First-principles data

In$_{4}$Pb$_{3}$GeTe$_{4}$ in Pm by rVV10 => formation energy from the elements -0.07 eV atom⁻¹
Mg2C3 in Pnnm by GW (G0W0@r²SCAN) => calculated maximum gap around the Fermi energy 2.966 eV, calculated HOMO-LUMO gap 2.966 eV
Sr2AgGa in Amm2, (010) surface, 6.8 Å film by r²SCAN => calculated bandgap energy 0.00 eV
Ta-Ir compound TaIr in Pmma, Mo atom occupying a Ta lattice site (Mo$_{\mathrm{Ta}}$) (site 2 of 2), 1 in 12 by r²SCAN => substitution energy 0.47 eV